Calculated properties

C1 Si1 [F-43m], in tension along [210], other stresses relaxed; r2SCAN meta-GGA; distance between the Si-C neighbours that the load stretches most (at 12.5% tensile strain) 1.997 Å; distance between the Si-C neighbours that the load stretches most (at 15% tensile strain) 2.025 Å; distance between the Si-C neighbours that the load stretches most (at 17.5% tensile strain) 2.055 Å; distance between the Si-C neighbours that the load stretches most (at 20% tensile strain) 2.086 Å; distance between the Si-C neighbours that the load stretches most (at 22.5% tensile strain) 2.117 Å; distance between the Si-C neighbours that the load stretches most (at 25% tensile strain) 2.148 Å